the TaRuSb(100)/InP(100) interface, lattice match 2 was studied in r2SCAN+rVV10 with HSE06 band edges, where its valence band offset (TaRuSb relative to InP) equals 0.352 eV and its conduction band offset (TaRuSb relative to InP) equals 0.217 eV. the TcP3(100)/MgF2(110) interface was studied in r2SCAN+rVV10 with HSE06 band edges, where its valence band offset (TcP3 relative to MgF2) equals 5.81 eV and its conduction band offset (TcP3 relative to MgF2) equals -2.87 eV. Pmc21 AlInN2(110) [wurtzite (10-10)] on R-3m Ba2NF(01-12) was studied in r2SCAN+rVV10 with HSE06 band edges, where its valence band offset (AlInN2 relative to Ba2NF) equals -1.64 eV and its conduction band offset (AlInN2 relative to Ba2NF) equals -0.965 eV. the KMgF3(100)/BaHfN2(001) interface was studied in r2SCAN+rVV10 with HSE06 band edges, where its valence band offset (KMgF3 relative to BaHfN2) equals -5.46 eV and its conduction band offset (KMgF3 relative to BaHfN2) equals 2.20 eV. Within r2SCAN+rVV10 with HSE06 band edges, Pnma GdAlO3(100) on Pm-3m BaSnO3(110) (remark: 4f levels left out) is found to have a valence band offset (GdAlO3 relative to BaSnO3) of 0.563 eV and a conduction band offset (GdAlO3 relative to BaSnO3) of 4.81 eV. Within r2SCAN+rVV10 with HSE06 band edges, the Hg2GeSe4(001)/Y3Al5O12(100) interface is found to have a valence band offset (Hg2GeSe4 relative to Y3Al5O12) of 2.38 eV and a conduction band offset (Hg2GeSe4 relative to Y3Al5O12) of -2.74 eV. Within r2SCAN+rVV10 with HSE06 band edges, Fm-3m BaO(100) on I41/a BaMoO4(001) is found to have a valence band offset (BaO relative to BaMoO4) of 2.40 eV and a conduction band offset (BaO relative to BaMoO4) of 0.103 eV. Within r2SCAN+rVV10 with HSE06 band edges, the NaRhO2(0001)/Tm2O2S(0001) interface (remark: 4f levels left out) is found to have a valence band offset (NaRhO2 relative to Tm2O2S) of 2.78 eV and a conduction band offset (NaRhO2 relative to Tm2O2S) of 1.90 eV. Within r2SCAN+rVV10 with HSE06 band edges, the MgBr2(0001)/In2Ge2O7(010) interface is found to have a valence band offset (MgBr2 relative to In2Ge2O7) of -0.181 eV and a conduction band offset (MgBr2 relative to In2Ge2O7) of 1.40 eV. Within r2SCAN+rVV10 with HSE06 band edges, Fm-3m KCl(100) on I-43m Ca4Al6O13(100) is found to have a valence band offset (KCl relative to Ca4Al6O13) of -1.11 eV and a conduction band offset (KCl relative to Ca4Al6O13) of -0.113 eV. Within r2SCAN+rVV10 with HSE06 band edges, Fm-3m SrS(100) on I4/mmm Ba2ZrS4(001) is found to have a valence band offset (SrS relative to Ba2ZrS4) of -0.404 eV and a conduction band offset (SrS relative to Ba2ZrS4) of 1.65 eV. Within r2SCAN+rVV10 with HSE06 band edges, Fm-3m TmN(100) on C2/c ZnSiO3(110) (remark: 4f levels left out) is found to have a valence band offset (TmN relative to ZnSiO3) of 4.08 eV and a conduction band offset (TmN relative to ZnSiO3) of -0.538 eV. Within r2SCAN+rVV10 with HSE06 band edges, the cubic CdS(110)/IrAs3(110) interface is found to have a valence band offset (CdS relative to IrAs3) of -1.98 eV and a conduction band offset (CdS relative to IrAs3) of -0.594 eV. Within r2SCAN+rVV10 with HSE06 band edges, the Li3NbO4(100)/SrTiO3(100) interface is found to have a valence band offset (Li3NbO4 relative to SrTiO3) of -0.756 eV and a conduction band offset (Li3NbO4 relative to SrTiO3) of 1.39 eV. Within r2SCAN+rVV10 with HSE06 band edges, the RbIO3(11-20)/MoSe2(0001) interface is found to have a valence band offset (RbIO3 relative to MoSe2) of -1.01 eV and a conduction band offset (RbIO3 relative to MoSe2) of 1.17 eV. Fm-3m KF(100) on Fd-3m Si(100) was studied in r2SCAN+rVV10 with HSE06 band edges, where its valence band offset (KF relative to Si) equals -6.45 eV and its conduction band offset (KF relative to Si) equals 0.839 eV. Fm-3m MnO(100) on P42/mnm SnO2(100) was studied in r2SCAN+rVV10 with HSE06 band edges, where its valence band offset (MnO relative to SnO2) equals 1.45 eV and its conduction band offset (MnO relative to SnO2) equals 1.61 eV. Cm AlGa3N4(010) [wurtzite (11-20)] on Pm-3m Sr3BiN(100) was studied in r2SCAN+rVV10 with HSE06 band edges, where its valence band offset (AlGa3N4 relative to Sr3BiN) equals -2.57 eV and its conduction band offset (AlGa3N4 relative to Sr3BiN) equals 0.433 eV. Within r2SCAN+rVV10 with HSE06 band edges, the Pr2O2S(0001)/LiCl(100) interface, lattice match 2 (remark: 4f levels left out) is found to have a valence band offset (Pr2O2S relative to LiCl) of 1.36 eV and a conduction band offset (Pr2O2S relative to LiCl) of -2.66 eV. Within r2SCAN+rVV10 with HSE06 band edges, the SnO2(110)/Ca2SnO4(101) interface is found to have a valence band offset (SnO2 relative to Ca2SnO4) of -1.60 eV and a conduction band offset (SnO2 relative to Ca2SnO4) of -3.22 eV. Pnma GdGaO3(100) on Fm-3m NaBr(110) was studied in r2SCAN+rVV10 with HSE06 band edges (remark: 4f levels left out), where its valence band offset (GdGaO3 relative to NaBr) equals -1.11 eV and its conduction band offset (GdGaO3 relative to NaBr) equals -0.622 eV. Within r2SCAN+rVV10 with HSE06 band edges, the Rb2PtCl6(100)/rhombohedral Al2O3(01-12) interface is found to have a valence band offset (Rb2PtCl6 relative to Al2O3) of 0.918 eV and a conduction band offset (Rb2PtCl6 relative to Al2O3) of -4.26 eV. the Ba3In2O6(001)/Mg3NF3(100) interface was studied in r2SCAN+rVV10 with HSE06 band edges, where its valence band offset (Ba3In2O6 relative to Mg3NF3) equals 0.0317 eV and its conduction band offset (Ba3In2O6 relative to Mg3NF3) equals -3.34 eV. the AlTaO4(010)/Ca4As2O(001) interface was studied in r2SCAN+rVV10 with HSE06 band edges, where its valence band offset (AlTaO4 relative to Ca4As2O) equals -3.11 eV and its conduction band offset (AlTaO4 relative to Ca4As2O) equals 0.00890 eV. the InGaAs2(100) [zincblende (110)]/PbTe(110) interface, lattice match 3 was studied in r2SCAN+rVV10 with HSE06 band edges, where its valence band offset (InGaAs2 relative to PbTe) equals 0.318 eV and its conduction band offset (InGaAs2 relative to PbTe) equals 0.492 eV. the AlN(10-10)/Li2PdO2(001) interface, lattice match 2 was studied in r2SCAN+rVV10 with HSE06 band edges, where its valence band offset (AlN relative to Li2PdO2) equals 0.705 eV and its conduction band offset (AlN relative to Li2PdO2) equals 3.10 eV. Within r2SCAN+rVV10 with HSE06 band edges, the BiO2(111)/Ag3AsS4(010) interface is found to have a valence band offset (BiO2 relative to Ag3AsS4) of -1.42 eV and a conduction band offset (BiO2 relative to Ag3AsS4) of -0.703 eV. Within r2SCAN+rVV10 with HSE06 band edges, the CuGaSe2(110)/SiC2N4(110) interface is found to have a valence band offset (CuGaSe2 relative to SiC2N4) of 2.96 eV and a conduction band offset (CuGaSe2 relative to SiC2N4) of -1.24 eV. Within r2SCAN+rVV10 with HSE06 band edges, the AlP(100)/CaCl2(010) interface is found to have a valence band offset (AlP relative to CaCl2) of 2.15 eV and a conduction band offset (AlP relative to CaCl2) of -2.63 eV. Within r2SCAN+rVV10 with HSE06 band edges, the SrSiO3(100)/Gd2Sn2O7(110) interface, lattice match 2 (remark: 4f levels left out) is found to have a valence band offset (SrSiO3 relative to Gd2Sn2O7) of 0.0744 eV and a conduction band offset (SrSiO3 relative to Gd2Sn2O7) of 1.98 eV. the ilmenite-type CaSnO3(01-12)/CuGaSe2(101) interface was studied in r2SCAN+rVV10 with HSE06 band edges, where its valence band offset (CaSnO3 relative to CuGaSe2) equals -3.01 eV and its conduction band offset (CaSnO3 relative to CuGaSe2) equals 0.428 eV. the trigonal GeO2(10-10)/Zr3GeO8(101) interface was studied in r2SCAN+rVV10 with HSE06 band edges, where its valence band offset (GeO2 relative to Zr3GeO8) equals -0.597 eV and its conduction band offset (GeO2 relative to Zr3GeO8) equals -0.880 eV.